DFT results

formula, symmetry, system, functional, remark, density of states N(E) averaged over approximately E_F ± 0.2 eV [states/eV per atom]
NiAg2Cu2Al5, Cm, "(010) surface, 6.1 Å film", DFT (PBE), doubtful, 0.405